crystal & symmetry & case & functional & electronic DOS in a window of about ±0.4 eV centered on the Fermi energy [states/eV per atom] \\
\hline
W$_3$GeSi$_5$ & Fmm2, #42 & neutral vacant silicon site ($\mathrm{Va_{Si}}$) (next to 1 Ge, 4 Si and 5 W), 27-atom simulation cell & r2SCAN meta-GGA & 0.323 \\
PtSTe & P-3m1, #164 & neutral sulfur-on-tellurium antisite ($\mathrm{S_{Te}}$), 24-atom simulation cell & r2SCAN meta-GGA & 0.339 \\
W$_2$NbTaSe$_8$ & Pmm2, #25 & - & GFN1-xTB (tight binding) & 0.469 \\
orthorhombic PtSi & - & antimony substitutional on silicon ($\mathrm{Sb_{Si}}$), 12.5% Sb substitution & DFT (PBEsol) & 0.288 \\